Computed values

The band of the bend of OH bonded to Si (one mode per cell) at the reacting site before the step O-H* + (O)2MoCl3* → (O)3MoCl2* + HCl (earlier: MoCl5 binds at O-H and loses Cl as HCl, then the grafted group loses Cl as HCl to another O-H) on amorphous SiO2 with 4.1 OH per nm² (1.5 nm² cell) was studied in rev-vdW-DF2 (remark: such values missed their lab check in r2SCAN+rVV10; one small patch, and a learned potential made the glass), where its wave number (harmonic) equals 1024 cm⁻¹. Within r2SCAN, an interstitial F atom paired with C-site B in 4H-SiC (4H polytype, charge +1, Cs symmetry, local vibrational mode: the 2nd highest of 2, in a phonon gap) (remark: its lab check passed, but had no case like this) is found to have a wave number within the harmonic approximation of 667 cm⁻¹ and a harmonic LVM frequency for ¹⁰B instead of ¹¹B at the defect B site of 673 cm⁻¹. The band of the bend of OH bonded to two Al (mixed with the Mo-F stretch of F bonded to Mo; the 4th highest in wavenumber of 4 such; one mode per cell) at the reacting site before the step O-H* + O-MoF5* → (O)2MoF4* + HF (earlier: MoF6 binds at O-H and loses F as HF) on hydroxylated α-Al2O3(0001), with 15.3 bridging OH per nm² (1.4 nm² cell) was studied in rev-vdW-DF2 (remark: such values missed their lab check in r2SCAN+rVV10; less sure, as it couples to atoms that were held), where its wave number (harmonic) equals 707 cm⁻¹. Within r²SCAN+rVV10, a loss peak (mostly the scissor of NH2 bonded to Ga) in the infrared difference spectrum (after less before, reacting groups only, field normal to the surface, 20 cm-1 line width) of the step N-H* + HfCl4 → N-HfCl3* + HCl on GaN(10-10), with one NH2 on each top Ga and one H on each top N (1.0 nm² cell) (remark: the product may have lower forms) is found to have a wave number (harmonic) of 1557 cm⁻¹. A Se monovacancy paired with Se-site O in 2H-WSe2 (P63/mmc, no. 194) (2H polytype, at the measured lattice, charge -1, Cs but nearly C3v symmetry, local vibrational mode: the highest of 3) was studied in HSE06, where its wave number within the harmonic approximation equals 573 cm⁻¹. Within rev-vdW-DF2, the band of the antisymmetric Rh-N stretch of N bonded to two C and two Rh (mixed with the skeletal bend at N bonded to two C and two Rh; one mode per cell) at the reacting site before the step NMe2* + H* → HNMe2 (earlier: HNMe2 dissociates at a bond to H) on bare Rh(111) (1.0 nm² cell) (remark: such values missed their lab check in r2SCAN+rVV10) is found to have a wave number (harmonic) of 428 cm⁻¹. Zr-site Si paired with O-site Cl in monoclinic ZrO2 (P21/c, no. 14) (charge -1, at a 3-fold site of O, C1 symmetry, local vibrational mode: the only one, mainly a stretch of O-Si) was studied in r2SCAN (remark: its lab check passed, but had no case like this; may lie within the host's longitudinal optical band), where its wave number within the harmonic approximation equals 825 cm⁻¹ and its harmonic frequency with the defect's ²⁸Si replaced by ³⁰Si equals 820 cm⁻¹. Within r²SCAN+rVV10, the band of the Hf-N stretch of N bonded to two C and Hf (mixed with the symmetric Hf-C stretch of CH bonded to two C and Hf; the lower in wavenumber of 2 such; one mode per cell) at the reacting site after the step HfCp(NMe2)3 → Hf(C5H5)(NMe2)2* + NMe2* on bare buckled-dimer Si(100)-p(2×2) surface (1.2 nm² surface cell) (remark: the product may have lower forms) is found to have a wave number (harmonic) of 302 cm⁻¹ and a harmonic wavenumber with deuterium substituted for hydrogen of 275 cm⁻¹. The band of the skeletal bend at C bonded to O, two Ru and W (mixed with the W-C stretch of C bonded to O and W; the 2nd highest in wavenumber of 3 such; one mode per cell) at the reacting site after the step W(CO)6 → W(CO)5* + CO* on Ru(0001) (clean) (1.0 nm² surface cell) was studied in r²SCAN+rVV10 (remark: such values missed their lab check in r2SCAN+rVV10; the product may have lower forms), where its wave number (harmonic) equals 394 cm⁻¹. Within rev-vdW-DF2, the band of the bend of CH bonded to three C (mixed with the motion of the slab's own bonds; 10 modes per cell) at the reacting site before the step C-H* + Hf(NMe2)4 → C-Hf(NMe2)3* + HNMe2 on diamond(111) with 1 ML of H (one on each surface C atom) (0.9 nm² surface cell) is found to have an intensity-weighted mean harmonic frequency of 1219 cm⁻¹. Within rev-vdW-DF2, the band of the bend of OH bonded to three La (the 4th highest in wavenumber of 4 such; one mode per cell) at the reacting site after the step O-H* + O-HfCl3* → (O)2HfCl2* + HCl (earlier: HfCl4 binds at O-H and loses Cl as HCl) on hydroxylated (0001) face of La2O3 in the hexagonal phase with an areal density of 10.0 OH per nm² (1.2 nm² surface cell) (remark: such values missed their lab check in r2SCAN+rVV10; one of several forms of this termination; the product may have lower forms; less sure, as it couples to atoms that were held) is found to have a wave number (harmonic) of 444 cm⁻¹. Within rev-vdW-DF2, the band of the O-H stretch of weakly hydrogen-bonded OH bonded to two Hf (the lower in wavenumber of 2 such; one mode per cell) at the reacting site after the step O-H* + (O)2HfCl2* → (O)3HfCl* + HCl (earlier: HfCl4 binds at O-H and loses Cl as HCl, then the grafted group loses Cl as HCl to another O-H; one surface proton had also moved) on hydroxylated (001) surface of monoclinic HfO2 with 7.6 bridging OH groups per nm² (1.1 nm² surface cell) (remark: such values missed their lab check in r2SCAN+rVV10; the product may have lower forms) is found to have a wave number (harmonic) of 3526 cm⁻¹.